First-principles data

RPBE//r²SCAN+rVV10 run on SnF4 in its bulk form (space group I4/mmm), etch reaction SnF4(s) + HBr(g) → SnF3Br(g) + HF(g) (remark: only r2SCAN+rVV10 has a lab check's verdict) finished: overall reaction energy per atom removed = -0.30 eV
r²SCAN+rVV10 run on bare Ru(0001), band of the up-and-down vibration of H bonded to three Ru (one mode per cell) at the reacting site before the step Cl* + H* → HCl (earlier: HCl dissociates at a bond to H), 1.0 nm² cell (remark: not checked against measurements) finished: infrared intensity (per cell, field normal to the surface) = 0.3 km/mol
r²SCAN ΔSCF on r²SCAN+rVV10 geometries run on amorphous InGaZnO4 surface at a coverage of 6.9 OH per nm², N atom (in C10H31N5Ta; bonded to H, 2 C and Ta; donating an H bond to O) of reacted Ta(NMe2)5 (turned into C10H31N5Ta (with H from the slab, on Ga and O)), areal coverage of 0.86 per square nanometer (remark: not checked against measurements; one small patch, and a learned potential made the glass; the surface is metastable, as it has a lower form; other products may be lower) finished: core-level N 1s binding-energy shift (relative to N bonded to 2 C and Ta in gaseous Ta(NMe2)5, a mean over 5 such atoms) = 0.97 eV, initial-state part of the N 1s shift (relative to N bonded to 2 C and Ta in gaseous Ta(NMe2)5, a mean over 5 such atoms) = 1.45 eV, final-state (screening) part of the N 1s shift (relative to N bonded to 2 C and Ta in gaseous Ta(NMe2)5, a mean over 5 such atoms) = -0.48 eV
HSE06 hybrid DFT run on GaAs, O_As–Te_As, charge +1, spin 1/2, about C1 symmetry, nucleus: O with 3 Ga at 1.97 to 2.02 Å, part of the defect, 3.04 Å from the atom with the most spin (remark: this charge is never the stable one) finished: net p spin on the atom (in its PAW sphere) = 0.024 electrons
PBEsol on HSE06 geometries run on monoclinic ZrO2 (space group P21/c), Si on Zr's site next to interstitial H, charge 0, spin 1/2, about C1 symmetry, nucleus: Zr with 7 O at 2.04 to 2.27 Å, 3.37 Å from the atom with the most spin (remark: this charge is never the stable one; the isotropic part lacks core polarization) finished: axial ⁹¹Zr hyperfine coupling b (A∥ = a + 2b) = -1.22 MHz
HSE06 ΔSCF on r²SCAN+rVV10 geometries run on (-111)-oriented monoclinic HfO2 after surface hydroxylation (2.3 × 10¹⁴ terminal and 2.3 × 10¹⁴ bridging OH groups/cm²), surface Hf atom (bonded to 6 O, and to Cl of the adsorbate; 1.5 Å below the adsorbate-free surface's top heavy atom; one of 2 alike) beside reacted SiMe2Cl2 (split into C2H6ClSi (on Hf and O) and Cl (on Hf)), areal coverage of 0.76 per square nanometer (remark: its lab check passed, but had no case like this; its calibration, in a metal, may not carry over; other products may be lower; less sure for a transition metal in a compound) finished: core-level Hf 4f7/2 binding energy (from the vacuum level of the adsorbate-free surface, calibrated to one measured line) = 21.40 eV
LAK on r²SCAN geometries run on amorphous oxide of In and Ga in the atomic ratio 3:1, H atom (neighbours Ga at 1.55 Å (which has 3 O), In at 2.28 Å (5 O); nearest O at 2.30 and 2.33 Å) at interstitial H (charge -1; as H on metal; nearest metals Ga at 1.6 Å, In at 2.3 Å, In at 3.0 Å, Ga at 3.4 Å and In at 3.5 Å) (remark: such values missed their lab check, which had only other elements; a learned potential made the glass; usually not the lowest form at this charge; includes a lasting rearrangement of the glass) finished: quadrupole coupling C_Q of ²H = 0.073 MHz, field-gradient asymmetry η = 0.27
optB88-vdW on rev-vdW-DF2 geometries run on Si(111), with one OH on each top Si atom, ordered monolayer of the aminosilane C14H16F17NSi (O-H* + R-SiMe2(NMe2) → O-SiMe2R* + HNMe2, R = 1H,1H,2H,2H-perfluorodecyl), surface density 2.61 molecules per nm², 1 in each cell (remark: not checked against measurements) finished: reaction energy per molecule (from the uncoated surface and the gas, negative if favourable) = -1.86 eV